crystal; symmetry; case; method; remark; result
OH-terminated amorphous SiO2 (4.1 OH nm⁻²); -; band of the O-H stretch of hydrogen-bonded OH bonded to Hf and Si (one mode per cell) at the reacting site before the step O-H* + O-HfCl3* → (O)2HfCl2* + HCl (earlier: HfCl4 binds at O-H and loses Cl as HCl), 1.5 nm² cell; r2SCAN+rVV10; "such values missed their lab check in r2SCAN+rVV10; one small patch, and a learned potential made the glass"; "harmonic frequency 3461 cm⁻¹; harmonic frequency with H replaced by D 2520 cm⁻¹"
β-silicon nitride; No. 176; phosphorus substitutional on silicon adjacent to a phosphorus substitutional on silicon, charge -2, C1 symmetry, local vibrational mode: the highest of 4 found about its light atoms, mainly a stretch of N-P; HSE06 at r2SCAN's lattice; further local modes may be missing; harmonic vibrational frequency 1303 cm⁻¹
bare Si(001) slab with the (2×1) reconstruction; -; band of the rock of SiH3 bonded to Si (2 modes per cell) at the reacting site after the step SiH4(g) → SiH3* + H* (at the two atoms of one dimer (bare Si and bare Si)), 2.4 nm² cell; DFT (PBEsol); the product may have lower forms; intensity-weighted average harmonic wavenumber 493 cm⁻¹
m-hafnium oxide; -; silicon substitutional on hafnium adjacent to a tungsten substitutional on hafnium, charge +2, C1 symmetry, local vibrational mode: the 2nd highest of 2, mainly a stretch of O-Si; PBEsol at r2SCAN's lattice; its lab check passed, but had no case like this; harmonic vibrational frequency 839 cm⁻¹
bare α-Al2O3(0001) slab; -; "band of the rock of CH3 bonded to N (the 2nd highest in wavenumber of 3 such; one mode per cell) at the reacting site after the step SiMe3(NMe2) → SiMe3* + NMe2*, 1.4 nm² cell"; DFT (PBEsol); "such values missed their lab check in r2SCAN+rVV10; the product may have lower forms"; harmonic frequency 1109 cm⁻¹
C-type yttrium oxide; -; aluminum substitutional on yttrium adjacent to hydrogen at an interstitial site, charge +1, C1 symmetry, local vibrational mode: the 3rd highest of 6, a bend or wag of H across its bond to O; RPBE at r2SCAN's lattice; the structure may be metastable in r2SCAN; harmonic vibrational frequency 818 cm⁻¹
beta-Ga2O3; C2/m; interstitial C, charge +2, C1 symmetry, local vibrational mode: the 3rd highest of 3; PBEsol at r2SCAN's lattice; "its lab check passed, but had no case like this; may lie within the host's longitudinal optical band"; harmonic vibrational frequency 805 cm⁻¹
zinc blende SiGe; -; carbon at an interstitial site, an ordered alloy, charge -1, Cs symmetry, local vibrational mode: the 3rd highest of 3, mostly of atoms other than the defect's C; DFT (r2SCAN); -; "harmonic vibrational frequency 491 cm⁻¹; harmonic frequency calculated in the 64-atom host supercell with one k-point 492 cm⁻¹; harmonic frequency with ¹³C substituted for ¹²C at the defect C atom 490 cm⁻¹"
H-covered Ge(001)-2×1, with its top layer of Si; -; "band of the antisymmetric stretch of H bonded to two Si (one mode per cell) at the reacting site after the step H* + H* → H2(g) (with both atoms from the first of two neighbouring top atoms that aren't dimerised (SiH-H and SiH-H); each site atom also has an outer H), 2.6 nm² cell"; rev-vdW-DF2; the product may have lower forms; harmonic frequency 1554 cm⁻¹
4H-silicon carbide; -; nitrogen at an interstitial site adjacent to oxygen at an interstitial site, 4H polytype, charge +1, Cs symmetry, local vibrational mode: the 3rd highest of 5 found about its light atoms, shared by the defect's N and O; DFT (r2SCAN); -; "harmonic vibrational frequency 1019 cm⁻¹; harmonic LVM frequency (defect nitrogen as ¹⁵N instead of ¹⁴N) 1012 cm⁻¹; harmonic frequency ω with the defect oxygen atom labeled as ¹⁸O instead of ¹⁶O 1002 cm⁻¹"